DFT results

Formula & Theory & Remark & Adatom–Cu bond length (shortest) at the lowest-barrier diffusion transition state [Å] & Δz from the clean surface's topmost atom, at the saddle point of the hop with the lowest activation energy [Å] & Bader charge at the transition state for the most favourable hop [e] & Absolute value of the Hirshfeld-projected spin moment on the adatom, easiest-hop TS [μB] \\
\hline
isolated Co adatom on Cu(100) whose top layer contains Pb at a fraction of 1/4 & r²SCAN+rVV10 & the added element's arrangement is assumed & 2.27 & 1.19 & 0.15 & 2.11 \\